PBEsol at r2SCAN's lattice run on rutile stannic oxide, complex of interstitial H and a vacancy on the O sublattice, charge +1, C2v symmetry (remark: the H fills the vacancy) finished: average distance between the defect H atom and 3 neighboring Sn atoms = 2.137 Å